| Crystal | Space group | System | Method | Remark | Result |
|---|---|---|---|---|---|
| wurtzite gallium nitride | No. 186 | vacancy–B defect pair (VGa–BGa), charge 0, spin 3/2, about C1 symmetry, nucleus: N with 3 Ga at 1.92 to 1.93 Å, 3.61 Å from the atom with the most spin | HSE06 | - | isotropic ¹⁴N hyperfine coupling a 12.2 MHz; axial ¹⁴N hyperfine coupling b (A∥ = a + 2b) 12.3 MHz; quadrupole coupling eQVzz/h of ¹⁴N 3.92 MHz; field-gradient asymmetry η 0.03; net spin on the atom (in its Voronoi cell) 0.809 electrons; net s spin on the atom (in its PAW sphere) 0.023 electrons |
| beta-silicon nitride | - | interstitial H atom (H_i), charge 0, spin 1/2, about C3h symmetry, nucleus: N with 3 Si at 1.74 Å, 2.8 Å from the atom with the most spin, mean of 6 alike | PBEsol on HSE06 geometries | this charge is never the stable one | isotropic ¹⁴N hyperfine coupling a 0.05 MHz; axial ¹⁴N hyperfine coupling b (A∥ = a + 2b) 0.65 MHz; quadrupole coupling eQVzz/h of ¹⁴N -2.20 MHz; net spin on the atom (in its Voronoi cell) 0.010 electrons |
| alpha-aluminum oxide | No. 167 | N–C defect pair (NO–CO), charge +2, spin 1/2, about C1 symmetry, nucleus: N with 1 C at 1.41 Å and 4 Al at 1.92 to 2.25 Å, part of the defect, 1.41 Å from the atom with the most spin | r2SCAN on HSE06 geometries | in a test radical the isotropic part was over 25% off the all-electron value | isotropic ¹⁴N hyperfine coupling a 5.85 MHz; axial ¹⁴N hyperfine coupling b (A∥ = a + 2b) 7.39 MHz |
| orthorhombic Si2N2O (disilicon dinitride oxide) | No. 36 | Cu atom occupying a Si lattice site (CuSi), charge 0, spin 3/2, about C1 symmetry, nucleus: N with 2 Si at 1.68 to 1.69 Å and 1 Cu at 1.87 Å, 1.87 Å from the atom with the most spin | PBEsol on HSE06 geometries | - | isotropic ¹⁴N hyperfine coupling a 7.61 MHz; axial ¹⁴N hyperfine coupling b (A∥ = a + 2b) 3.48 MHz; quadrupole coupling eQVzz/h of ¹⁴N -1.64 MHz; net spin on the atom (in its Voronoi cell) 0.315 electrons |